Simulation summary

AlInO$_{7}$Si$_{2}$ (C2) | AM05 (remark: doubtful) | m$_{h}$* (harmonic average over directions) 1.628 mₑ
Au$_{4}$NaP$_{2}$Rb (I$\bar{4}$) | DFT-r2SCAN | m$_{h}$* (harmonic average over directions) 0.329 mₑ